Simulation summary

Task: estimate the HSE06+BSE result for delafossite copper aluminum oxide [R-3m, no. 166] (+2% [0001] uniaxial strain).
Answer: first bright exciton energy E_X 3.576 eV and n_BSE(589 nm) 2.468

Q: What does HSE06+BSE give for TlAgPtF6 [P312]?
A: The first bright exciton energy E_X is 2.163 eV.

Q: What does HSE06+BSE give for hexagonal gadolinium oxide (+0.5% equibiaxial strain in (10-10)) (remark: doubtful: the k-points may have missed a band edge, or a crossing of bands)?
A: The first bright exciton energy E_X is 5.281 eV and the n_BSE(589 nm) is 2.096.
In experiments on unstrained Gd2O3 (C, Ia-3), the refractive index is 1.977 (at 589 nm).

Task: estimate the HSE06+BSE result for C4H6O2 [Fdd2, no. 43] (at a pressure of 8 GPa) (remark: doubtful: the result may have an error that comes from the set-up or the analysis).
Answer: first bright exciton energy E_X 5.658 eV

Q: What does G0W0+BSE give for perovskite yttrium scandate (-3% [001] uniaxial strain) (remark: doubtful: the step to a band edge, which was taken from another method's bands, may not hold here)?
A: The first bright exciton energy E_X is 6.271 eV and the onset energy of strong light absorption (abs. coeff. 10/μm) is 6.111 eV.

Q: What does HSE06+BSE give for Ne [Fm-3m]?
A: The first bright exciton energy E_X is 10.78 eV.

Task: estimate the G0W0+BSE result for SiC2N4 [Pn-3m] (+3.6% biaxial strain in the (111) plane) (remark: doubtful: the result may have an error that comes from the set-up or the analysis).
Answer: first bright exciton energy E_X 5.464 eV, onset energy of strong light absorption (abs. coeff. 10/μm) 5.397 eV, power reflection coefficient at 589 nm 5.863 % and RI at 589 nm 1.639

Task: estimate the HSE06+BSE result for SiCl3 [R-3].
Answer: first bright exciton energy E_X 4.517 eV and n_BSE(589 nm) 1.732

Task: estimate the HSE06+BSE result for boron nitride [Fmm2, no. 42] (+3% shear deformation between [100] and [010]).
Answer: first bright exciton energy E_X 5.051 eV and n_BSE(589 nm) 2.203
Experiment gives unstrained BN (phase not stated) a refractive index of 2.117 (at 589 nm, 4-coordinate polymorph).

Q: What does HSE06+BSE give for CB4Cl6O [R3m, no. 160] (at a pressure of 1 GPa) (remark: doubtful: the result may have an error that comes from the set-up or the analysis)?
A: The first bright exciton energy E_X is 3.381 eV.

Task: estimate the HSE06+BSE result for xenon [Fm-3m, no. 225].
Answer: first bright exciton energy E_X 5.859 eV

Task: estimate the HSE06+BSE result for Ba3V2O8 [R-3m] (remark: doubtful: the result may have an error that comes from the set-up or the analysis).
Answer: first bright exciton energy E_X 4.098 eV

Task: estimate the HSE06+BSE result for C7H5P [Pc, no. 7] (+1% [010] uniaxial strain).
Answer: first bright exciton energy E_X 2.817 eV

Q: What does HSE06+BSE give for O2BrF [Cc, no. 9] (at a pressure of 1 GPa) (remark: doubtful: the result may have an error that comes from the set-up or the analysis)?
A: The first bright exciton energy E_X is 2.792 eV.

Q: What does HSE06+BSE give for zircon-type hafnium silicate (+0.5% equibiaxial strain in (001))?
A: The first bright exciton energy E_X is 6.538 eV and the n_BSE(589 nm) is 2.017.

Task: estimate the HSE06+BSE result for LiH2I [P21/m, no. 11] ((001)-plane biaxial strain: +1.5%, cell clamped out of plane).
Answer: first bright exciton energy E_X 4.656 eV and n_BSE(589 nm) 1.978

Task: estimate the HSE06+BSE result for C10H18Br2N4S2Sn [P-1].
Answer: first bright exciton energy E_X 3.449 eV and n_BSE(589 nm) 2.065